DFT results

* Cd1 Hg1 Se2 Sn4 Te4 [C2, #5]: HSE06 density of states within about 0.4 eV of the Fermi level 0.253 states/eV per atom